Computed values

At the HSE06 on r2SCAN geometries level, an O atom (bonded to 4 In; 2.54 Å from the defect) at an O vacancy holding two H (charge 0; as two H on metals; the missing O was bonded to 3 In; nearest metals In at 1.9 Å, In at 2.1 Å, In at 2.1 Å, In at 3.7 Å and In at 3.7 Å) in a-InGaO (In:Ga = 3:1) (remark: such values missed their lab check; a learned potential made the glass) shows an electric quadrupole coupling constant C_Q of the O-17 nucleus of 2.94 MHz.
According to r2SCAN meta-GGA, an O atom (bonded to 1 In, 1 Ga and 1 Zn; 3.69 Å from the defect) at an O vacancy (charge +2; the missing O was bonded to 1 Ga and 2 Zn; nearest metals Zn at 2.1 Å, Zn at 3.1 Å, Zn at 3.3 Å, Zn at 3.4 Å and In at 3.4 Å) in reduced-density amorphous InGaZnO₄ (ρ = 5.24 g cm⁻³) (remark: such values missed their lab check; a learned potential made the glass; includes a lasting rearrangement of the glass) has an electric quadrupole coupling constant C_Q of the O-17 nucleus of 4.53 MHz and an EFG asymmetry parameter η of 0.52.
According to LAK on r2SCAN geometries, an O atom (of a hydroxyl; neighbours Ga at 1.94 Å (which has 4 O), Zn at 2.05 Å (4 O), Zn at 2.21 Å (5 O); H at 0.998 Å; 1.0 Å from the defect) at interstitial H (charge +1; as a hydroxyl; nearest metals Ga at 2.4 Å, Zn at 2.5 Å, Zn at 2.6 Å, Zn at 2.8 Å and Ga at 2.9 Å) in amorphous mixed oxide of indium, gallium and zinc in the atomic proportions 1:1:2 (remark: such values missed their lab check; a learned potential made the glass) has an electric quadrupole coupling constant C_Q of the O-17 nucleus of -4.78 MHz and an EFG asymmetry parameter η of 0.47.
At the HSE06 on r2SCAN geometries level, an O atom (bonded to 3 In and 1 Zn; 2.56 Å from the defect) at an O vacancy holding one H (charge -1; as H on metal; the missing O was bonded to 3 In; nearest metals In at 2.1 Å, In at 2.1 Å, In at 3.1 Å, In at 3.6 Å and Ga at 3.7 Å) in amorphous In-Ga-Zn oxide (In:Ga:Zn = 10:1:1) (remark: such values missed their lab check; a learned potential made the glass; it may ionize in a larger cell; metals trap two of the electrons, and in HSE06 such forms are almost never as stable as charge +1; includes a lasting rearrangement of the glass) shows an electric quadrupole coupling constant C_Q of the O-17 nucleus of -0.77 MHz.
According to r2SCAN meta-GGA, an O atom (bonded to 3 In and 1 Zn; 3.19 Å from the defect) at an O vacancy (charge +2; the missing O was bonded to 2 In and 2 Zn; nearest metals In at 2.1 Å, Zn at 2.6 Å, Zn at 2.6 Å, In at 2.7 Å and Zn at 3.2 Å) in a-InZnO (In:Zn = 1:3) (remark: such values missed their lab check; a learned potential made the glass; includes a lasting rearrangement of the glass) has an electric quadrupole coupling constant C_Q of the O-17 nucleus of 3.75 MHz and an EFG asymmetry parameter η of 0.17.
At the LAK on r2SCAN geometries level, an O atom (neighbours Zn at 2.07 Å (which has 4 O), In at 2.09 Å (6 O), In at 2.11 Å (6 O), In at 2.20 Å (5 O); 2.5 Å from the defect) at interstitial H (charge -1; as H on metal; nearest metals Zn at 1.7 Å, In at 2.0 Å, In at 3.0 Å, Zn at 3.1 Å and In at 3.5 Å) in amorphous mixed oxide of indium, gallium and zinc in the atomic proportions 5:1:3 (remark: such values missed their lab check; a learned potential made the glass; usually not the lowest form at this charge) shows an electric quadrupole coupling constant C_Q of the O-17 nucleus of 1.50 MHz and an EFG asymmetry parameter η of 0.85.
At the LAK on r2SCAN geometries level, an O atom (bonded to 1 In, 1 Ga and 1 Zn at 1.87 to 2.10 Å) in amorphous mixed oxide of indium, gallium and zinc in the atomic proportions 1:3:2 (melt-quench model no. 3, without defects) (remark: such values missed their lab check; a learned potential made the glass) shows an electric quadrupole coupling constant C_Q of the O-17 nucleus of 4.09 MHz.
According to r2SCAN meta-GGA, an O atom (bonded to 4 In; 3.23 Å from the defect) at an O vacancy (charge +2; the missing O was bonded to 4 In; nearest metals In at 2.3 Å, In at 2.5 Å, In at 2.5 Å, In at 2.6 Å and In at 3.1 Å) in amorphous In2O3 (remark: such values missed their lab check; a learned potential made the glass) has an electric quadrupole coupling constant C_Q of the O-17 nucleus of 2.29 MHz and an EFG asymmetry parameter η of 0.85.
At the HSE06 on r2SCAN geometries level, an O atom (bonded to 1 In, 1 Ga and 1 Zn at 1.86 to 2.11 Å) in amorphous mixed oxide of indium, gallium and zinc in the atomic proportions 2:1:2 (melt-quench model no. 4, without defects) (remark: such values missed their lab check; a learned potential made the glass) shows an electric quadrupole coupling constant C_Q of the O-17 nucleus of 4.99 MHz.
According to LAK on r2SCAN geometries, an O atom (bonded to 2 In and 2 Zn; to 2 In and 1 Zn without the defect; 3.44 Å from the defect) at an O vacancy holding one H (charge +1; as H on metal; the missing O was bonded to 3 In and 1 Zn; nearest metals In at 2.0 Å, In at 2.3 Å, In at 2.5 Å, Zn at 2.6 Å and Zn at 2.6 Å) in a-InZnO (In:Zn = 1:1) (remark: such values missed their lab check; a learned potential made the glass) has an electric quadrupole coupling constant C_Q of the O-17 nucleus of -2.18 MHz.
At the HSE06 on r2SCAN geometries level, an O atom (bonded to 3 Ga at 1.87 to 1.93 Å) (the higher in coupling of 2 such) in amorphous Ga2O3 (defect-free, quenched sample 1) (remark: such values missed their lab check; a learned potential made the glass) shows an electric quadrupole coupling constant C_Q of the O-17 nucleus of 6.86 MHz.
According to HSE06 on r2SCAN geometries, an O atom (bonded to 1 Ga and 3 Zn at 1.82 to 2.44 Å) in amorphous mixed oxide of indium, gallium and zinc in the atomic proportions 1:1:4 (melt-quench model no. 2, without defects) (remark: such values missed their lab check; a learned potential made the glass) has an electric quadrupole coupling constant C_Q of the O-17 nucleus of 2.31 MHz.
According to HSE06 on r2SCAN geometries, an O atom (bonded to 4 Zn; 2.98 Å from the defect) at an O vacancy (charge 0; the missing O was bonded to 1 In, 2 Ga and 1 Zn; nearest metals Ga at 1.7 Å, Ga at 1.7 Å, Zn at 1.8 Å, In at 2.7 Å and Ga at 3.2 Å) in amorphous mixed oxide of indium, gallium and zinc in the atomic proportions 1:3:6 (remark: such values missed their lab check; a learned potential made the glass) has an electric quadrupole coupling constant C_Q of the O-17 nucleus of 1.83 MHz.
At the LAK on r2SCAN geometries level, an O atom (bonded to 3 In and 1 Zn; 3.80 Å from the defect) at interstitial H (charge -1; as a hydroxyl; nearest metals Zn at 2.5 Å, In at 2.5 Å, In at 2.5 Å, In at 2.7 Å and Zn at 2.9 Å) in amorphous mixed oxide of indium, gallium and zinc in the atomic proportions 4:2:3 (remark: such values missed their lab check; a learned potential made the glass; it may ionize in a larger cell; metals trap two of the electrons, and in HSE06 such forms are almost never as stable as charge +1) shows an electric quadrupole coupling constant C_Q of the O-17 nucleus of 2.43 MHz.
According to r2SCAN meta-GGA, an O atom (bonded to 2 In, 1 Ga and 1 Zn; 3.66 Å from the defect) at an O vacancy holding two H (charge +2; as one H on metal and a hydroxyl; the missing O was bonded to 3 In and 1 Zn; nearest metals Zn at 1.8 Å, In at 2.1 Å, In at 2.4 Å, In at 2.4 Å and Ga at 3.8 Å) in amorphous mixed oxide of indium, gallium and zinc in the atomic proportions 2:1:1 (remark: such values missed their lab check; a learned potential made the glass) has an electric quadrupole coupling constant C_Q of the O-17 nucleus of 1.03 MHz and an EFG asymmetry parameter η of 0.89.
According to r2SCAN meta-GGA, an O atom (bonded to 2 In and 2 Zn; 3.03 Å from the defect) at an O vacancy holding one H (charge +1; as H on metal; the missing O was bonded to 3 In; nearest metals In at 2.1 Å, In at 2.2 Å, In at 2.9 Å, In at 3.5 Å and Zn at 3.6 Å) in amorphous In-Zn oxide (In:Zn = 1:5) (remark: such values missed their lab check; a learned potential made the glass) has an electric quadrupole coupling constant C_Q of the O-17 nucleus of -0.74 MHz and an EFG asymmetry parameter η of 0.88.